| compound | system | theory | remark | result |
|---|---|---|---|---|
| dissociation of adsorbed CH3C(C)C(CH2)(CH3)O into adsorbed CH3C(C)C(CH)(CH3)O and H on Ru(0001) | - | harmonic transition-state theory on RPBE//rev-vdW-DF2 | - | log10 of the forward rate coefficient in s⁻¹ at 200 °C 7.6; log10 of the forward rate coefficient in s⁻¹ at 300 °C 8.5; log10 of the forward rate coefficient in s⁻¹ at 400 °C 9.2; log10 of the backward rate constant in site⁻¹ s⁻¹ at 300 °C and unit coverages 6.7 |
| the reaction Mo(PhEt)2* → Mo(PhEt)* + PhEt* on Mo(110) precovered with 4.6 H per nm² | 1.75 nm² cell, PhEt: ethylbenzene | harmonic transition-state theory on r²SCAN+rVV10//rev-vdW-DF2 | the same calculation in rev-vdW-DF2 missed its lab check on clean surfaces' barriers; the path may rise further; only an estimate, as no saddle converged; may be too fast, as any rise to the separated fragments isn't counted | log10 of the forward rate coefficient in s⁻¹ at 200 °C 1.4; log10 of the forward rate coefficient in s⁻¹ at 300 °C 3.2; log10 of the forward rate coefficient in s⁻¹ at 400 °C 4.5 |
| Ta(CH3)* → Ta(CH2)* + H* on the Al-terminated Al3Ta(110) surface | - | harmonic transition-state theory on r²SCAN+rVV10//rev-vdW-DF2 | the same calculation in rev-vdW-DF2 missed its lab check on barriers; the barrier may be too low, as DFT didn't follow the whole path | log10 of the forward rate coefficient in s⁻¹ at 200 °C 5.6; log10 of the forward rate coefficient in s⁻¹ at 300 °C 6.8; log10 of the forward rate coefficient in s⁻¹ at 400 °C 7.6; log10 of the backward rate constant in site⁻¹ s⁻¹ at 300 °C and unit coverages 10.0 |
| CH2NH* → CH2N* + H* on the Si-terminated CoSi2(111) surface | - | harmonic transition-state theory on optB88-vdW//rev-vdW-DF2 | the same calculation in rev-vdW-DF2 missed its lab check on barriers | log10 of the forward rate coefficient in s⁻¹ at 200 °C -0.2; log10 of the forward rate coefficient in s⁻¹ at 300 °C 2.2; log10 of the forward rate coefficient in s⁻¹ at 400 °C 3.8; log10 of the backward rate constant in site⁻¹ s⁻¹ at 300 °C and unit coverages 1.6; reactive sticking coefficient at 300 °C (log10) -2.6 |
| surface reaction Ir(CH2CHCH2)3(ads) + H(ads) → Ir(CH2CHCH2)2(ads) + CH3CHCH2(ads) on Si-terminated IrSi(011) (lattice parameters b < a < c) | - | harmonic transition-state theory on r²SCAN+rVV10//rev-vdW-DF2 | the same calculation in rev-vdW-DF2 missed its lab check on barriers; DFT didn't follow the whole path | log10 of the site-normalized forward rate constant in s⁻¹ at unit coverages, 200 °C 2.1; log10 of the site-normalized forward rate constant in s⁻¹ at unit coverages, 300 °C 4.1; log10 of the site-normalized forward rate constant in s⁻¹ at unit coverages, 400 °C 5.5; log10 of the backward rate constant in site⁻¹ s⁻¹ at 300 °C and unit coverages -11.0 |
| surface reaction SiCH2CHCH2* → CH2CHCH2* + Si* on the Ni-terminated δ-Ni2Si(100) surface (axes b < a < c) | - | harmonic transition-state theory on rev-vdW-DF2 | this method missed its lab check on barriers | log10 of the forward rate coefficient in s⁻¹ at 200 °C 3.4; log10 of the forward rate coefficient in s⁻¹ at 300 °C 5.2; log10 of the forward rate coefficient in s⁻¹ at 400 °C 6.4 |
| the reaction BHCl2* → BCl2* + H* on W(110) | - | harmonic transition-state theory on rev-vdW-DF2 | this method missed its lab check on barriers | log10 of the forward rate coefficient in s⁻¹ at 200 °C 9.3; log10 of the forward rate coefficient in s⁻¹ at 300 °C 10.1; log10 of the forward rate coefficient in s⁻¹ at 400 °C 10.7; log10 of the backward rate constant in site⁻¹ s⁻¹ at 300 °C and unit coverages 9.9; reactive sticking coefficient at 300 °C (log10) 0.0 |
| Langmuir–Hinshelwood step cyclo[CH(O)CHCH2CHCHCH](a) + O(a) → cyclo[CCH(O)CHCH2CHCH](a) + OH(a) over Ir(211) | - | harmonic transition-state theory on RPBE//rev-vdW-DF2 | - | log10 of the site-normalized forward rate constant in s⁻¹ at unit coverages, 200 °C -1.9; log10 of the site-normalized forward rate constant in s⁻¹ at unit coverages, 300 °C 0.8; log10 of the site-normalized forward rate constant in s⁻¹ at unit coverages, 400 °C 2.6; log10 of the backward rate constant in site⁻¹ s⁻¹ at 300 °C and unit coverages 8.0 |
| surface reaction (CH3)3CNH2(ads) → CH3C(CH3)CH3(ads) + NH2(ads) on Mo/N-terminated β-Mo2N(001) | - | harmonic transition-state theory on rev-vdW-DF2 | this method missed its lab check on barriers | log10 of the forward rate coefficient in s⁻¹ at 200 °C 0.9; log10 of the forward rate coefficient in s⁻¹ at 300 °C 3.0; log10 of the forward rate coefficient in s⁻¹ at 400 °C 4.5; log10 of the backward rate constant in site⁻¹ s⁻¹ at 300 °C and unit coverages -0.3; reactive sticking coefficient at 300 °C (log10) -0.9 |
| reaction NiCp2* + H* → Ni(Cp)* + CpH* on Si-terminated NiSi2(111) | - | harmonic transition-state theory on r²SCAN+rVV10//rev-vdW-DF2 | the same calculation in rev-vdW-DF2 missed its lab check on barriers; the path may rise further; only an estimate, as no saddle converged | log10 of the site-normalized forward rate constant in s⁻¹ at unit coverages, 200 °C 7.5; log10 of the site-normalized forward rate constant in s⁻¹ at unit coverages, 300 °C 8.6; log10 of the site-normalized forward rate constant in s⁻¹ at unit coverages, 400 °C 9.3; log10 of the backward rate constant in site⁻¹ s⁻¹ at 300 °C and unit coverages -9.4 |
| the reaction CCHCHCHC* → CCHCHCC* + H* on Rh(211) | - | harmonic transition-state theory on optB88-vdW//rev-vdW-DF2 | the same calculation in rev-vdW-DF2 missed its lab check on barriers | log10 of the forward rate coefficient in s⁻¹ at 200 °C 2.6; log10 of the forward rate coefficient in s⁻¹ at 300 °C 4.5; log10 of the forward rate coefficient in s⁻¹ at 400 °C 5.9; log10 of the backward rate constant in site⁻¹ s⁻¹ at 300 °C and unit coverages 7.5 |
| Ni(CH2CHCH2)2(ads) → Ni(CH2CHCH2)(ads) + CH2CHCH2(ads) on Ni(111) | - | harmonic transition-state theory on RPBE//rev-vdW-DF2 | close to its periodic image, so may depend on the cell's size; it probably has a faster way to split; DFT didn't follow the whole path | log10 of the forward rate coefficient in s⁻¹ at 200 °C 9.6; log10 of the forward rate coefficient in s⁻¹ at 300 °C 10.3; log10 of the forward rate coefficient in s⁻¹ at 400 °C 10.7; log10 of the backward rate constant in site⁻¹ s⁻¹ at 300 °C and unit coverages 4.6; reactive sticking coefficient at 300 °C (log10) -7.0 |